| Formula | Symmetry | System | Functional | Remark | Result |
|---|---|---|---|---|---|
| Ta$_2$VO$_6$ | Cm, monoclinic | - | PBEsol+DMFT | - | max. long-lived d moment (PM state) 2.874 μB; maximum equal-time d-shell moment 2.983 μB |
| hafnium trisulphide | P2$_1$/m, monoclinic | - | r2SCAN+D3(BJ) | - | effective mass of electrons 0.65 mₑ |
| SrAg$_5$In(100) surface | I$\bar{4}$m2, tetragonal | thickness t = 7.2 Å | HSE06 | doubtful: it includes the strain energy of another functional's geometry | surface energy per unit area 0.74 J m-2 |
| Ni$_2$Mo$_3$O$_8$ | P6$_3$mc, hexagonal | Bi$_{\mathrm{Ni}}$ (6-fold site), 1/4 substitution | PBEsol | doubtful: the cells may differ in a second way, such as a distortion that only some of them made, so their differences needn't come from the stated change | a-axis lattice constant 5.719 Å; length of lattice vector c 10.55 Å; average distance from the dopant site to its 6 nearest neighbors 2.366 Å; ΔV/V (per-atom volumes) 8.197 % |